{"formula": "low quartz (silica)", "case": "O_i defect, defect charge of 0", "xc": "DFT (r2SCAN)", "remark": "such values missed their lab check; the frozen core may make Si's shifts 10 to 20% too large", "initial-state ΔBE(Si 2p) vs. defect-free crystal (single atom at r = 1.7 Å from defect center) [eV]": -0.06, "initial-state ΔBE(Si 2p) vs. defect-free crystal (single atom at r = 2.5 Å from defect center) [eV]": 0.02, "initial-state ΔBE(Si 2p) vs. defect-free crystal (single atom at r = 3.4 Å from defect center) [eV]": -0.07, "initial-state ΔBE(Si 2p) vs. defect-free crystal (single atom at r = 3.6 Å from defect center) [eV]": 0.02, "initial-state ΔBE(Si 2p) vs. defect-free crystal (single atom at r = 4.3 Å from defect center) [eV]": 0.10}
{"formula": "silicon-I", "case": "B_Si-Se_Si pair, defect charge of +1", "xc": "DFT (r2SCAN)", "remark": "such values missed their lab check; one k-point can split like atoms by about 0.3 eV; the frozen core may make Si's shifts 10 to 20% too large", "initial-state Si 2p core-level binding-energy shift relative to the perfect crystal, averaged over 3 atoms 2.7 Å from the defect center [eV]": 0.23, "initial-state Si 2p core-level binding-energy shift relative to the perfect crystal, averaged over 3 atoms 3.2 Å from the defect center [eV]": 1.19, "initial-state Si 2p core-level binding-energy shift relative to the perfect crystal, averaged over 5 atoms 3.9 Å from the defect center [eV]": 0.22, "initial-state Si 2p core-level binding-energy shift relative to the perfect crystal, averaged over 2 atoms 4.1 Å from the defect center [eV]": 0.36, "initial-state Si 2p core-level binding-energy shift relative to the perfect crystal, averaged over 3 atoms 4.7 Å from the defect center [eV]": 0.16, "initial-state Si 2p core-level binding-energy shift relative to the perfect crystal, averaged over 3 atoms 5.0 Å from the defect center [eV]": 0.40}
{"formula": "β-Si3N4", "sg": "P63/m", "case": "O on N's site next to a vacancy of N, charge 0, on the N site with 3 Si at 1.73 Å and the N site with 3 Si at 1.73 to 1.74 Å", "xc": "DFT (r2SCAN)", "remark": "such values missed their lab check; the frozen core may make Si's shifts 10 to 20% too large", "initial-state ΔBE(Si 2p) vs. defect-free crystal (single atom at r = 1.3 Å from defect center) [eV]": -0.32, "initial-state ΔBE(Si 2p) vs. defect-free crystal (single atom at r = 1.9 Å from defect center) [eV]": -0.07, "initial-state Si 2p core-level binding-energy shift relative to the perfect crystal, averaged over 2 atoms 2.6 Å from the defect center [eV]": 0.26, "initial-state ΔBE(Si 2p) vs. defect-free crystal (single atom at r = 3.3 Å from defect center) [eV]": -0.70}
{"formula": "Si2N2O", "sg": "Cmc21", "case": "P on Si's site next to interstitial H, charge -2", "xc": "DFT (r2SCAN)", "remark": "such values missed their lab check", "mean Si 2p BE shift vs. defect-free bulk in the initial-state approximation (2 atoms 2.9 Å from the defect centre, higher-valued of 2 groups at this distance) [eV]": -1.42, "initial-state ΔBE(Si 2p) vs. defect-free crystal (single atom at r = 3.0 Å from defect center) [eV]": -1.42, "initial-state ΔBE(N 1s) vs. defect-free crystal (single atom at r = 3.1 Å from defect center) [eV]": -1.25, "initial-state ΔBE(Si 2p) vs. defect-free crystal (single atom at r = 3.5 Å from defect center) [eV]": -2.37, "oxygen 1s initial-state core-level shift (CLS) in binding energy with respect to the pristine crystal, for the one atom with the lower value among 2 inequivalent types 3.6 Å from the center of the defect [eV]": -1.28, "initial-state chemical shift of the oxygen 1s binding energy, referenced to the perfect lattice, for the atom with the higher value of 2 distinct kinds lying 3.6 Å from the centre of the defect [eV]": -1.22}
{"formula": "4H-SiC", "sg": "P63mc", "case": "In on Si's site, 4H polytype, charge -1, on the Si site with 4 C at 1.89 to 1.90 Å", "xc": "DFT (r2SCAN)", "remark": "such values missed their lab check; the frozen core may make Si's shifts 10 to 20% too large", "initial-state Si 2p core-level binding-energy shift relative to the perfect crystal, averaged over 11 atoms 3.1 Å from the defect center [eV]": -0.51}